Simulation summary

1. La2Y2Zr3O12 (lanthanum yttrium zirconium oxide) (R-3, no. 148), Sc(La), 1 in 4: GGA-PBEsol calculated maximum gap around the Fermi energy 3.852 eV, calculated energy of the lowest unoccupied state relative to the highest occupied state 3.852 eV
2. intermetallic LaAg4Al2 (I4/mmm, no. 139), (100) surface plane, 7.0 Å film: HSE calculated band gap 0.0 eV
3. Be2Hg8Se6Te3S (C2): PET-OMAD-S (machine-learned potential) frequency of the highest optical mode at Γ in the computed cell 441.6 cm^-1, energy of mixing ΔE_mix (reference states: BeHg4Se3Te2 and BeHg4Se3S2, both in space group Imm2) 8.277 meV/atom
4. SnAu2SbBi2 (Cm): GGA-PBEsol incompressibility 72 GPa
5. W2MnB2 (P4/mbm), Re substituting for Mn, 1 in 6: r²SCAN (remark: not the ground state) unit-cell parameter a 5.827 angstrom, cell parameter along the c axis 3.157 angstrom, doped-site bond distance d_avg, averaged over the 4 nearest neighbours 2.349 angstrom, change in cell volume per atom 0.896 %
6. GdCrO3 (Pnma): HSE (remark: not the ground state) magnetic moment 2.0 μ_B/atom
7. intermetallic Hf6Zn4InPb (I4/mmm, no. 139): HSE electronic density of states near the Fermi level (within about 0.4 eV) 0.555 states/eV per atom, energy of mixing ΔE_mix (reference states: Hf3Zn2In and Hf3Zn2Pb, both in space group P4/mmm) -2.229 meV/atom
8. Ga7NP3As3 (Cm, no. 8): HSE calculated energy of the lowest unoccupied state relative to the highest occupied state 0.055 eV
9. BaAgI3 (barium silver iodide) (C2/m, no. 12), (001) surface plane, 5.1 Å film: HSE calculated band gap 4.1 eV
10. La2FePdO6 (lanthanum iron palladium oxide) (R-3, no. 148), Pt(Pd), 1 in 4: GGA-PBEsol (remark: not the ground state) electronic density of states near the Fermi level (within about 0.4 eV) 0.308 states/eV per atom, spin polarisation of the electronic states near the Fermi level -54.74 %, net spin magnetic moment per cell 15.28 Bohr magnetons, maximum local spin moment 3.184 Bohr magnetons
11. Y3Al4Ge2 (P31m): HSE electronic density of states near the Fermi level (within about 0.4 eV) 0.327 states/eV per atom
12. intermetallic Ni5In (Cmmm, no. 65), (100) surface plane, 3.6 Å film: HSE calculated band gap 0.0 eV
13. CdHg2Te3 (cadmium mercury telluride) (Pm, no. 6), Tl(Hg) (site 3 of 4), 1 in 8: HSE (remark: doubtful: it includes the strain energy of another functional's geometry) substitution energy E_sub 0.7 eV
14. intermetallic Mn3Co (P63/mmc, no. 194), Fe(Mn), 1 in 18: HSE electronic density of states near the Fermi level (within about 0.4 eV) 0.670 states/eV per atom
15. LaCuO3 (Imma), neutral O interstitial, 40-atom cell, from the pure elements: GGA-PBEsol formation enthalpy 4.0 eV
16. Sc4FeTe (scandium iron telluride) (C2/c, no. 15), (001) surface plane, 7.6 Å film: HSE (remark: doubtful: it includes the strain energy of another functional's geometry) surface energy γ 1.3 J m-2
17. D88 Zr5Si3, Cu(Si), 1 in 12: r2SCAN+rVV10 (remark: doubtful: it includes the strain energy of another functional's geometry) substitution energy E_sub 2.3 eV
18. VSn2TaSe8 (vanadium tin tantalum selenide) (P2/m, no. 10): PBEsol+DMFT maximum long-time d-shell magnetic moment in the paramagnetic phase 1.396 Bohr magnetons, largest unscreened (instantaneous) d-shell local moment 2.153 Bohr magnetons
19. Y2Sc3GaN6 (C2/m): vdW-DF2 (remark: doubtful: it includes the strain energy of another functional's geometry) E_form -1.5 eV atom⁻¹
20. Ag3Cu7 (Pmmm): PET-OMAD-S (machine-learned potential) incompressibility 138 GPa
21. ZnAg2SiS4 (Pmn21, no. 31): r²SCAN mean atomic volume 21 Å3/atom
22. CaAu2Si2 (calcium gold silicide) (I4/mmm, no. 139), (100) surface plane, 10.8 Å film: HSE12+SOC (remark: doubtful: it includes the strain energy of another functional's geometry) surface energy γ 1.0 J m-2
23. ZnSiSbAs (I212121): PBEsol+U harmonic mean of the directional hole effective masses 0.104 m₀, Hill-averaged shear modulus G_H 35.89 GPa, aggregate Young's modulus Y (VRH) 90.69 GPa, frequency of the highest optical mode at Γ in the computed cell 362.3 cm^-1, VRH Poisson's ratio 0.263, longitudinal sound speed in the polycrystalline material 4.727 km s⁻¹
24. intermetallic V3Ru (Cmcm, no. 63), (001) surface plane, 4.2 Å film: HSE E_vac − E_F 4.5 eV
25. NbGe (niobium germanide) (P213, no. 198): GGA-PBEsol electronic density of states near the Fermi level (within about 0.2 eV) 0.522 states/eV per atom
26. Hf6PdAs2 (hafnium palladium arsenide) (P31m, no. 157), Ta(Hf) (4-fold site), 1 in 18: GGA-PBEsol substitution energy E_sub 0.5 eV
27. Li2PdSb (lithium palladium antimonide) (F-43m, no. 216), neutral Li(Sb), 32-atom cell: vdW-DF3-opt1 electronic density of states near the Fermi level (within about 0.4 eV) 0.315 states/eV per atom
28. In2B2PAs3 (Cm, no. 8), (010) surface plane, 9.3 Å film: PET-OMat-S (machine-learned potential) surface energy γ 0.2 J m-2
29. ordered Hf0.5Zr0.5V2 (F-43m, no. 216), W(Hf), 1 in 4: HSE substitution energy E_sub -0.6 eV
30. intermetallic Ti2IrRh (Cmcm, no. 63), (001) surface plane, 4.3 Å film: r²SCAN electronic density of states near the Fermi level (within about 0.2 eV) 0.886 states/eV per atom
31. GaSe (gallium selenide) (C2/m, no. 12), 2D sheet, 2 layers: rev-vdW-DF2 electron affinity (EA) 4.2 eV [expt.: GaSe (phase not stated): electron affinity = 3.35 eV]
32. AuCoO2 (gold cobalt oxide) (R-3m, no. 166), (11-20) surface plane, 12.9 Å film: HISS (remark: doubtful: it includes the strain energy of another functional's geometry) surface energy γ 1.3 J m-2